Simulation summary

Within GGA-PBEsol, a single Co adatom on a 1-ML pseudomorphic Ti overlayer on Ta(110) (remark: not checked against measurements; functionals disagree on its spin; the added element's arrangement is assumed) is found to have a surface migration energy by the hopping mechanism, easiest direction of 0.274 eV and an energy barrier for the exchange mechanism with a surface atom of 0.806 eV.

Interstitial C in β-Ga2O3 (space group C2/m) (net spin 1 μB at charge +3 and 0 μB at charge +2, in a metastable form at charge +3) was studied in HSE (remark: one charge is never the lowest (negative U); the carrier changes its orbital on the way; one vibration describes it poorly; the host also self-traps holes; such barriers missed their lab check, and real ones can be far lower), where its classical hole capture barrier at charge +2 from the configuration coordinate diagram equals 0.19 eV and its ΔE_b for h⁺ capture (Marcus), initial charge state +2 equals 0.14 eV.

Within RPBE, a regular Ge-Ge bond near the interface of nitrided GeO2 on Ge(001) (1.1 Å into the Ge from interface 2, total charge 0, reaction: among the atoms of Ge-Ge + H2O, a step that breaks Ge-Ge and O-H and forms Ge-H and Ge-H) (remark: one path at one site in one model; not checked against measurements) is found to have a ΔE_rxn of 0.97 eV.

A surface Co atom (bonded to 9 Co, and to C and Pt of the adsorbate; 0.2 Å above the adsorbate-free surface's top heavy atom; one of 2 alike) beside reacted Pt(MeCp)Me3 (split into C7H10Pt (on Co) and 2 × CH3 (on Co)) on bare Co(0001) (coverage 1.19 per nm²) was studied in PBEsol ΔSCF on r2SCAN+rVV10 geometries (remark: its lab check passed, but had no case like this; other products may be lower; about the mean of a spin-split line), where its binding energy offset of the cobalt 2p3/2 photoemission peak from the substrate's own peak equals -0.16 eV.

Within B3LYP-D4/C-PCM, the transition state in the aqueous oxidation of the Ge-Ge bond of GeH3-GeH3 (a cluster model of germanium) by HO2⁻ (3 further explicit waters, etchant at 1 mol/L, one-step oxidation; at this point: 2 Ge-O bonds form, Ge-Ge breaks, O-O breaks and H transfer) is found to have a Ge–Ge_LG distance (LG: leaving group) of 2.580 Å, a magnitude of the imaginary frequency ν‡ of 528 cm-1, a forming Ge–O bond distance of 2.268 Å and an attack angle relative to the bond to the leaving group of 53 °.

Within rev-vdW-DF2//r2SCAN+rVV10, the reaction Al* + 3 F* + 2 CH4(g) → Al vacancy + AlF(CH3)2(g) + 2 HF(g) at a top Al atom (originally bonded to 5 F) on α-AlF3(01-12), five-coordinated site (A = 1.92 nm² per surface cell) (remark: r2SCAN+rVV10 missed its lab check on which materials etch) is found to have a net reaction energy per atom removed of 8.39 eV.

Within r2SCAN+rVV10, an O atom (bonded to C; one of 6 alike) of gaseous dicobalt hexacarbonyl tert-butylacetylene (CCTBA) (isolated molecule) is found to have an interatomic distance between bonded O and C atoms of 1.14 Å.

gaseous CH3CH2CH2CH3 was studied in PBE0-D3(BJ), where its smallest C-H internuclear separation equals 1.090 Å, its largest C-H bond distance equals 1.10 Å and its C-C distance equals 1.52 Å.

Within HSE06 at r2SCAN's lattice, P on Si's site next to a vacancy of Si in alpha-quartz SiO2 (space group P3221) (charge -3, C1 symmetry) (remark: further local modes may be missing) is found to have a length of the shortest P–O bond at the defect center of 1.446 Å.

GaAs:Be (F-43m, [Be] = 1.4×10²¹ cm⁻³, 6.25% of the Ga sublattice) (periodic charge-neutral doping, pristine r2SCAN lattice constants, SOC not included) was studied in r²SCAN (remark: not checked against measurements), where its ratio of doped to pristine band group velocity at the Fermi level, with supercell folding corrected for equals 0.98, its Fermi-surface spectral weight of the unfolded band equals 98 %, its Be-derived fraction of the band at the Fermi level E_F equals 1.5 % and its wavefunction weight of the undoped band on the replaced atom at k_F equals 1.8 %.

An O atom (bonded to 1 In, 1 Ga and 1 Zn; 3.69 Å from the defect) at interstitial H (charge -1; as H on metal; nearest metals Zn at 1.7 Å, In at 2.0 Å, In at 2.6 Å, Zn at 3.0 Å and Ga at 3.1 Å) in amorphous InGaZnO_x (In/Ga/Zn molar ratio 1/2/1) was studied in LAK on r2SCAN geometries (remark: such values missed their lab check; a learned potential made the glass; usually not the lowest form at this charge), where its C_Q (e²qQ/h) of ¹⁷O equals 4.53 MHz.

the gas-phase dissociative electron attachment e⁻ + Ti(MeCp)F3 → TiF3 + MeCp⁻ was studied in PBE0-D3(BJ)//ωB97X-D3(BJ) (remark: not checked against measurements), where its thermochemical onset at 0 K equals 1.51 eV.